DFT results

| crystal | space group | system | method | remark | electron affinity [eV] |
|---|---|---|---|---|---|
| Li3As | P63/mmc | (0001) surface, 11.7 Å film | PBEsol+D3(BJ) | - | 1.70 |
| monoclinic Rb2TiBr4I2 | C2/m | (1 1 0) slab, 12.4-Å-thick slab | DFT-LDA | - | 4.86 |
| rhombohedral ordered In0.6Ga0.4P0.8Sb0.2 | R3m | (11-20) slab, 4.1-Å-thick slab | vdW-DF3-opt2 | - | 3.93 |
| orthorhombic BaMgS2 | Pnma | (0 0 1) slab, 13.8-Å-thick slab | HISS | doubtful: the cell's symmetry or starting geometry may have kept it from a lower structure | 3.08 |
| tetragonal CsAuC2 | P4/mmm | (1 1 0) slab, 13.4-Å-thick slab | r2SCAN+rVV10+SOC | - | 2.76 |
| ordered MoS1.25Se0.5Te0.25 | - | Te_Se^0 defect (site 2 of 2) in a sheet, calculated in a cell of 36 atoms | r2SCAN meta-GGA | doubtful | 3.81 |
| CaZn2Bi2 | P-3m1 | (10-11) surface, 10.4 Å film | DFT-LDA | - | 3.99 |
| orthorhombic Ga2AlN2P | Imm2 | (1 0 0) slab, 6.8-Å-thick slab | HISS | - | 3.14 |
| AgGa2AsSe2 | I-4m2 | (100) surface, 8.0 Å film | HSE06 hybrid DFT | - | 4.38 |
| Ag2GeSSe2 | Cmc21 | (100) surface, 6.1 Å film | vdW-DF3-opt2 | - | 4.57 |
| orthorhombic ordered W0.5Mo0.5S2 | Cmm2 | atomically thin sheet, 4 ML | r2SCAN+D3(BJ) | - | 4.25 |
| Ga5N2As2Sb | R3m | (11-20) surface, 7.4 Å film | r2SCAN+D3(BJ) | - | 3.67 |
| orthorhombic La2OSe2 | Cmc21 | (1 1 0) slab, 12.0-Å-thick slab | r2SCAN meta-GGA | - | 3.25 |
| rhombohedral cadmium metastannate | R3c | (11-20) slab, 8.3-Å-thick slab | HSE06 hybrid DFT | - | 5.23 |
| orthorhombic HfSbTe | Immm | (1 0 0) slab, 3.8-Å-thick slab | AM05 | - | 3.94 |
| LiO | Pnma | (110) surface, 7.9 Å film | DFT-LDA | - | 2.48 |
| K2UO4 | I4/mmm | (001) surface, 13.2 Å film | DFT (PBEsol) | - | 2.01 |
| M-type gadolinium orthotantalate | C2/c | (1 1 0) slab, 14.4-Å-thick slab | HSE06 hybrid DFT | - | 1.08 |
| trigonal Hf2ZrSiC4 | P3m1 | (11-20) slab, 5.2-Å-thick slab | r2SCAN meta-GGA | - | 2.94 |
| orthorhombic RbTlAu2I4 | I222 | (0 0 1) slab, 8.7-Å-thick slab | HISS+SOC | - | 3.11 |
| ScInSe2 | R-3m | (11-20) surface, 9.6 Å film | HSE06 hybrid DFT | - | 3.24 |
| MoReS4 | Cm | sheet, 2 layers | r2SCAN+rVV10+SOC | doubtful | 4.62 |
| cubic Rb2PdF6 | Fm-3m | (1 1 1) slab, 14.8-Å-thick slab | rev-vdW-DF2 | - | 4.45 |
| orthorhombic MgZn2S2Se | Imm2 | (1 0 0) slab, 3.9-Å-thick slab | HSE06 hybrid DFT | - | 2.97 |